Calculated properties

With DFT-LDA, we obtain for the (0001) surface of hexagonal close-packed Ni (thickness t = 8.0 Å) a workfunction of 5.52 eV. In experiments on Ni (Fm-3m), the work function is 5.1 eV (measured in UHV).